Compound  Space group  Case  Functional  Remark  ²⁹Si Fermi contact term [MHz]  Anisotropic ²⁹Si hyperfine constant b (A∥ = a + 2b) [MHz]
diamond cubic Si  Fd-3m  Sb on Si's site next to interstitial C, charge 0, spin 1/2, about Cs symmetry, nucleus: Si with 4 Si at 2.33 to 2.36 Å, 3.71 Å from the atom with the most spin, mean of 2 alike  PBEsol on HSE06 geometries  the isotropic part lacks core polarization  -15.2  -2.78